First-principles data

Q: What does VASP (mBJ) give for 0.5 µm of AlGaAs2, doped to 5e16 cm⁻³?
A: The breakdown voltage is 21.6 V, the log10 of the tunnelling current at breakdown is -19.8 A/cm², the electrons' ionisation threshold is 3.13 eV and the electrons' drift velocity at breakdown is 0.558 10⁷ cm/s.

Q: What does PBE give for CsCl-type RhBe?
A: The net moment is 0.00 μB per atom.